Formula & Symmetry & Method & E$_{form}$ [eV atom⁻¹] & lab value \\
\hline
PbTcO$_4$I & C2/m, no. 12 & r²SCAN+rVV10 & -1.32 & - \\
BaCa$_3$(CO$_3$)$_4$ & R32, no. 155 & r2SCAN & -2.42 & - \\
intermetallic TiRhPdAu & Pmmm, no. 47 & r2SCAN & -0.58 & - \\
intermetallic HfMoAg & P4/nmm, no. 129 & r2SCAN & -0.09 & - \\
intermetallic Mg$_6$Rh$_5$Ir & Immm, no. 71 & r2SCAN & -0.44 & - \\
nickel carbide Ni$_3$C & P6$_3$22, no. 182 & r2SCAN & 0.08 & Ni3C (R-3c): formation enthalpy 9.2 kcal/mol (298 K) \\
intermetallic Ir$_2$TiAl & P4/mmm, no. 123 & r2SCAN & -1.02 & - \\
AgS$_2$O$_6$Cl$_2$ & P$\bar{1}$, no. 2 & r²SCAN+rVV10 & -0.97 & - \\